First-principles data

The recoil ejection of H from the surface of surface obtained by adding 6.8 HBr units per nm² to clean Si(100) with p(2×2) dimer buckling (one trajectory with 4.032 eV imparted along the outward normal to H lying 1.61 Å below the uppermost atom and held to the surface by 1 H-Si bond, 1.18 nm² surface cell at 0 K) was studied in r²SCAN molecular dynamics, where its outward normal displacement of H at t = 1.96 fs equals 0.54 angstrom, its outward normal displacement of H at t = 4.07 fs equals 1.07 angstrom, its outward normal displacement of H at t = 6.18 fs equals 1.51 angstrom, its outward normal displacement of H at t = 9.93 fs equals 2.02 angstrom, its outward normal displacement of H at t = 16.17 fs equals 2.52 angstrom and its outward normal displacement of H at t = 24.35 fs equals 3.06 angstrom.
Within r²SCAN molecular dynamics, the recoil ejection of H from the surface of H-passivated 2×1 Ge(100) surface with each dimer atom capped by a single H (1.28 nm² slab at 0 K, outermost H with 1 bond to substrate Ge, launched at 3.311 eV along the outward normal, single run) is found to have an outward normal displacement of H at t = 2.26 fs of 0.53 angstrom, an outward normal displacement of H at t = 5.24 fs of 1.05 angstrom, an outward normal displacement of H at t = 9.65 fs of 1.56 angstrom and an outward normal displacement of H at t = 15.81 fs of 2.06 angstrom.